First-principles data

reaction TaI* → Ta* + I* on N-terminated ε-TaN(10-11) by r2SCAN+rVV10//rev-vdW-DF2 (remark: this method puts whole depositions too far uphill) -> energy of reaction with all species adsorbed separately 0.32 eV
reaction Al(EtCp)(CH3)2* → Al(EtCp)(CH3)* + CH3* on Al/Ir-terminated IrAl(110) by optB88-vdW//rev-vdW-DF2 (remark: this method puts whole depositions too far uphill) -> energy of reaction with all species adsorbed separately -0.31 eV
clean AlN(10-10), reaction H2O(g) → OH* + H* (dissociative adsorption; OH goes to the Al atom and H to the N atom) at two bonded surface atoms (bare Al and bare N), 1.23 nm² cell by ωB97M-V//r2SCAN+rVV10 (remark: not checked against measurements) -> reaction energy relative to the separated reactants -3.16 eV
GaN(0001) with three OH and one H2O per four surface Ga atoms, reaction SiMe3(NMe2) → SiC5H15N(H)* (in which the surface's O-H bond parts, with what it took from the surface in brackets; SiMe3(NMe2) = (dimethylamino)trimethylsilane), slab cell with a surface area of 1.05 nm² by ωB97M-V//r2SCAN+rVV10 (remark: not checked against measurements; the polar slab has an unscreened field; the slab has a lower form) -> E(adsorbed products) − E(separated reactants) -0.88 eV